DFT results

Compound, Space group, Case, Functional, Result
Ba2Ca4Co6I3, P-6m2, -, r2SCAN, ΔE_f -0.5 eV per atom
Al3Th2Si, P6/mmm, -, r2SCAN, bulk elastic modulus 97 GPa
Ga3Au2Pd, Pmc2_1, -, r2SCAN, ΔE_f -0.3 eV per atom
Mo3OsSc17O36, P1, -, r2SCANh, mean atomic volume 11 Å³ per atom
Ti3FeKO8, Cm, -, r2SCAN+U, modulus of rigidity 44 GPa; E-modulus 119 GPa
Ir4Fe, I4/m, -, r2SCAN, bulk elastic modulus 320 GPa
Pd3Mo2, I4/mmm, -, r2SCAN, modulus of rigidity 97 GPa
Ga4Sr, I4/mmm, (100) face, r2SCAN, surface energy per unit area 0.8 J/m2